crystal, case, functional, length of the shortest titanium–nitrogen bond [angstrom], maximum bond distance r_max(Ti–N) [angstrom], distance from Ti to the nearest C atom of the adsorbate [angstrom], maximum bond length r_max(Ti–C_ads) [angstrom]
bare TiN(100) surface, "surface Ti atom (bonded to 5 N, and to 2 C of the adsorbate; 0.3 Å above the adsorbate-free surface's top heavy atom) beside intact adsorbed RuCpEt(CO)2, θ = 0.86 nm⁻²", r²SCAN+rVV10, 2.18, 2.43, 2.24, 2.28